[transition-state theory on rev-vdW-DF2//r²SCAN+rVV10] amorphous SiO2 with a surface OH density of 4.1 nm⁻², etch step (*O)2SiF2 + H(g) → (*O)SiHF2 + *O• (H• breaking the Si-O back bond, from the Si side; once the site has reacted with 1 HF), reactant geometry around one Si of the site: r(Si-F) = 1.57, 1.58 Å, r(Si-O) = 1.60, 1.61 Å, the 1.61 Å bond dissociates, in-plane cell area 1.45 nm² (remark: r2SCAN+rVV10 missed its lab check on barriers; a lower path may exist; one patch of a glass that a learned potential made; one site of one small amorphous model; semilocal DFT tends to lower or remove radicals' barriers; the saddle may be that of another motion; the surface is metastable, as it has a lower form): common logarithm of the rate in s⁻¹ per empty site for crossing the barrier from the gas at 1 Torr and 25 °C = -26.8, common logarithm of the rate in s⁻¹ per empty site for crossing the barrier from the gas at 1 Torr and 250 °C = -13.1, common logarithm of the rate in s⁻¹ per empty site for crossing the barrier from the gas at 1 Torr and 600 °C = -5.9
[transition-state theory on RPBE//r²SCAN+rVV10] Ge(100)-(2×1), with one H on each dimer atom, etch step (*Ge)Ge(OH)3 + HF(g) → *GeH + GeF(OH)3(g) (HF breaking the last Ge-Ge back bond; once the site has reacted with 2 H2O), 1.28 nm² cell (remark: r2SCAN+rVV10 missed its lab check on barriers): common logarithm of the rate in s⁻¹ per empty site for crossing the barrier from the gas at 1 Torr and 25 °C = -23.2, common logarithm of the rate in s⁻¹ per empty site for crossing the barrier from the gas at 1 Torr and 250 °C = -12.1, common logarithm of the rate in s⁻¹ per empty site for crossing the barrier from the gas at 1 Torr and 600 °C = -6.1, common logarithm of the rate coefficient in s⁻¹ for crossing the barrier from the adsorbed state at 25 °C = -16.5, common logarithm of the rate coefficient in s⁻¹ for crossing the barrier from the adsorbed state at 250 °C = -3.9